MgCd2Hg2Te5 (Imm2), (100) surface, 9.2 Å film / DFT (PBEsol) / γ$_{surf}$ 0.24 J/m^2
BaIr$_2$BAs (I4mm), (100) face, film thickness 9.9 Å / r2SCAN meta-GGA / γ$_{surf}$ 1.25 J/m^2
HgZnO2 (R-3m), (11-20) surface, 9.6 Å film / DFT (PBEsol) / γ$_{surf}$ 0.47 J/m^2
Fe3SnGe (R-3m), (10-11) surface, 12.7 Å film / DFT (PBEsol) / γ$_{surf}$ 1.48 J/m^2
intermetallic V$_4$NiGa (Cmmm), (100) face, film thickness 7.8 Å / HISS (remark: doubtful: it includes the strain energy of another functional's geometry) / γ$_{surf}$ 2.59 J/m^2
CsAuSe$_2$S (C2/c), (001) face, film thickness 3.5 Å / DFT (PBEsol) / γ$_{surf}$ 0.13 J/m^2
Rb2RuCl5Br (I4mm), (100) surface, 14.1 Å film / r2SCAN meta-GGA (remark: doubtful: the reference from which the result counts may be unsound) / γ$_{surf}$ 0.09 J/m^2
intermetallic MnFe$_4$Ni (Amm2), (010) face, film thickness 7.1 Å / DFT (PBEsol) / γ$_{surf}$ 2.71 J/m^2
intermetallic Mg$_2$YAg (F-43m), (110) face, film thickness 7.4 Å / HSEsol+SOC (remark: doubtful: it includes the strain energy of another functional's geometry) / γ$_{surf}$ 1.01 J/m^2
intermetallic Ti$_3$Nb$_2$ (I4/mmm), (001) face, film thickness 14.5 Å / r2SCAN+D3(BJ) / γ$_{surf}$ 2.15 J/m^2
platinum germanide Pt$_5$Ge (C2/m), (110) face, film thickness 13.4 Å / r2SCAN meta-GGA / γ$_{surf}$ 1.52 J/m^2
intermetallic V$_4$Ru$_4$Ni$_5$ (I4/m), (100) face, film thickness 9.2 Å / PET-OMat-S (machine-learned potential) / γ$_{surf}$ 2.79 J/m^2
W2CoPt (I4/mmm), (100) surface, 5.6 Å film / EAM (force field) / γ$_{surf}$ 2.43 J/m^2
intermetallic Zr$_3$Mn$_2$Zn (P4/mmm), (110) face, film thickness 4.5 Å / DFT (PBEsol) / γ$_{surf}$ 1.82 J/m^2
intermetallic MgZnGa (C2/m), (100) face, film thickness 11.3 Å / HSE06 hybrid DFT (remark: doubtful: it includes the strain energy of another functional's geometry) / γ$_{surf}$ 0.82 J/m^2
ScNbGe (I4/mmm), (001) surface, 7.4 Å film / HSE06 hybrid DFT (remark: doubtful: it includes the strain energy of another functional's geometry) / γ$_{surf}$ 0.99 J/m^2